First-principles data

Calculations on the H-N pair (H<sub>i</sub>–N<sub>O</sub>) in A-type La<sub>2</sub>O<sub>3</sub> (charge 0, at a 6-fold site of O, C3v symmetry, atom: the defect's H, with 1 N and 3 La as neighbours) with DFT-r2SCAN yield an on-site force constant along the stiffest axis (all other atoms fixed) of 39.9 eV/Å², an intermediate principal value of the onsite force-constant tensor Φ<sub>ii</sub> (all other atoms clamped) of 2.41 eV/Å², a smallest eigenvalue of the on-site force-constant matrix with all other atoms held fixed of 2.33 eV/Å² and a harmonic zero-point energy difference (H minus D) of 86 meV.
With rev-vdW-DF2, we obtain for a (10-10) slab of titanium silicide Ti<sub>5</sub>Si<sub>3</sub> (space group P6<sub>3</sub>/mcm) (outer planes as cut: Si2/Ti2/Ti2/Ti2Si2 at depths of 0.0/0.4/0.9/2.5 Å) (remark: not checked against measurements) a WF of 4.75 eV. Measurements on Ti5Si3 (P63/mcm) find a work function of 3.71 eV.
With r2SCAN+rVV10, we obtain for initially bare rutile SnO2(110), after adsorbing 0.8 HCl per nm² (1.29 nm² cell) (remark: from a provisional projection; sensitive to the slab's thickness) an average Sn-O back-bond ICOHP before surface modification (bonds that stay intact, surface Sn that receives 1 added Cl) of -5.00 eV and a mean ICOHP per intact Sn–O back bond in the modified surface, surface Sn carrying 1 added Cl of -4.38 eV.
Calculations on an O atom (neighbours Zn at 1.86 Å (which has 3 O), Zn at 1.91 Å (4 O), Zn at 1.97 Å (4 O); 2.17 Å from the defect) at an O vacancy holding one H (charge 0; as H on metal; the missing O was bonded to 1 Ga and 3 Zn; nearest metals Ga at 1.7 Å, Zn at 2.2 Å, Zn at 2.3 Å, Zn at 2.7 Å and Zn at 3.3 Å) in amorphous Ga-Zn oxide (Ga:Zn = 1:5) with LAK on r2SCAN geometries (remark: not checked against measurements; a learned potential made the glass; it may ionize in a larger cell; this form is never the stable one in HSE06) yield a contact hyperfine parameter for O-17 of -42.5 MHz, a smallest-magnitude principal component of the oxygen-17 hyperfine interaction of -24.1 MHz, an intermediate-magnitude principal component of the oxygen-17 hyperfine interaction of -24.5 MHz and a largest-magnitude principal value of the ¹⁷O hyperfine tensor of -78.8 MHz.
With DFT-HSE06, we obtain for a substitutional nitrogen impurity (N_O) in amorphous In-Ga-Zn-O of composition In:Ga:Zn = 4:1:1 (O site, original bond lengths Ga–O 1.98 Å, Zn–O 2.05 Å, In–O 2.11 and 2.21 Å) (remark: a learned potential made the glass; not checked against measurements, and a related check on crystals missed; one site in one model; may include the glass's own relaxation; includes a lasting rearrangement of the glass) a (+1/−1) charge transition level above the VBM of 1.75 eV.
With PBEsol on r2SCAN geometries, we obtain for substitutional silver on an molybdenum site in a-MoN (unweighted average over sites) (remark: not checked against measurements; a learned potential made the glass) an E<sub>f</sub> of the substitutional defect relative to bulk Ag and bulk Mo of 2.78 eV.
Calculations on the gas-phase dissociative electron attachment e⁻ + SiMe3(O2CH) → SiMe3⁻ + O2CH with r2SCAN-D4//ωB97X-D3(BJ) (remark: not checked against measurements) yield a thermochemical threshold E<sub>th</sub>(0 K) of 4.26 eV.
Calculations on gaseous AlMe2(NHMe) (name: dimethyl(methylamido)aluminium) with PBE0-D3(BJ)//ωB97X-D3(BJ) (remark: not checked against measurements; the ion is at best metastable) yield an adiabatic EA of -0.20 eV and a vertical electron detachment energy of the anion of 0.41 eV.